Ti₆NbBi (No. 38), point defect Ag_Bi, 1 out of 4 by r2SCAN => lattice constant a 4.495 Å, b-axis length 6.726 Å, lattice parameter c 9.437 Å, average bond length at the dopant site (14 nearest neighbors) 3.046 Å, change in cell volume per atom -1.351 %
InGa₃Al₂P₆ (No. 21), point defect Mg_Al, 1 out of 4 by r²SCAN-L => theoretical width of the largest electronic gap close to E_F 1.740 eV, theoretical E_LUMO − E_HOMO 0.000 eV
Mg₂CoWO₆ (No. 146), point defect Ni_Mg (site 1 of 2), 1 out of 8 by PBEsol => total spin magnetic moment of the cell 14 Bohr magnetons, maximum local spin moment 2.472 Bohr magnetons
Fe₅Al₈ (No. 217), point defect Ni_Fe (12-fold site), 1 out of 10 by SOGGA11 (remark: doubtful: it includes the strain energy of another functional's geometry) => energy of substitution -0.09 eV